formula & symmetry & system & theory & remark & result \\
\hline
N2H4 on C2H5-precovered Ru(0001) (5.9 C2H5/nm²) & - & slab cell with a surface area of 1.02 nm² & RPBE//rev-vdW-DF2 & the same calculation in rev-vdW-DF2 missed its lab check on clean surfaces & binding energy to the surface (negative if bound) 0.64 eV; change in adsorption energy relative to the clean surface (positive = weaker binding) 1.42 eV \\
cobalt metal & Fm-3m & (3 -1 1) surface, vicinal to (100), no surface reconstruction & RPBE on rescaled PBEsol geometries & not checked against measurements & workfunction 4.24 eV \\
α-cristobalite SiO2(101) with 4.9 single silanols per nm² & - & band of the symmetric Hf-Cl stretch of Cl bonded to Hf (mixed with the skeletal bend at Hf bonded to three Cl and three O; one mode per cell) at the reacting site after the step Ta-O-H* + HfCl4 → Ta-O-HfCl3* + HCl (earlier: TaCl5 binds at O-H and loses Cl as HCl, then H2O replaces the grafted group's Cl with OH, releasing HCl (four times)), 1.6 nm² cell & r2SCAN+rVV10 & the product may have lower forms; less sure, as it couples to atoms that were held & share of the assigned vibration in the band 57 % \\
wz-ZnO with a cation-site Cd concentration of 8.33% & - & (0001)-oriented film at +2% epitaxial strain, biaxial, one Zn44Cd4O48 special quasirandom structure, uniform switching through the hexagonal layered (h-BN-type) phase & DFT (PBEsol) & the same calculation in r2SCAN+rVV10 missed its lab check; real films switch at far lower fields & theoretical intrinsic coercivity from the steepest slope of the polarization-reversal path, forward 18.8 MV/cm; E_c,int from the path's maximum slope, backward direction 18.8 MV/cm \\
monoclinic HfO2 & P21/c & In on Hf's site next to interstitial H, in its lowest form at each charge & HSEsol & the pair may not be bound; not checked against measurements & relaxation volume in charge state -2 with the Fermi level at the valence band maximum 11.2 Å^3; relaxation volume (charge state -2, electron reservoir at the CBM) 7.6 Å^3; slope of defect formation energy vs. (001) biaxial tensile strain, charge state -2, Fermi level at VBM -151 meV/%; dE^f/dε under [100] uniaxial tension, charge state -2, E_F = E_V -179 meV/% \\
wurtzite gallium mononitride & - & point defect Ag(Ga), charge +1, spin 3/2, about C3v symmetry, nucleus: Ag with 4 N at 2.14 Å, part of the defect and with the most spin & hybrid DFT (HSE06) & - & Voronoi atomic spin population ρ 0.540 electrons; s-projected spin magnetization within the atom's PAW sphere -0.024 electrons; PAW-sphere p spin population of the atom 0.045 electrons; d-orbital spin population in the atom's PAW sphere 0.458 electrons; f-orbital spin population in the atom's PAW sphere 0.003 electrons \\
dissociative ionization of gaseous Mn(SiH3)(CO)5 by electron impact to give Mn(SiH3)(CO)4 + CO⁺ + 2 e⁻ & - & - & ωB97M-V//ωB97X-D3(BJ) & not checked against measurements & thermochemical reaction threshold ΔE(0 K) 15.96 eV \\
titanium disilicide & Cmcm & free-standing 4.96 nm thick (010) film, 36 atomic planes, both surfaces ending in Si 1.99 Å above the adjacent Ti plane as cut & RPBE on rescaled r2SCAN geometries & - & g(E_F), electronic density of states per atom at the Fermi level 0.330 states/(eV atom) \\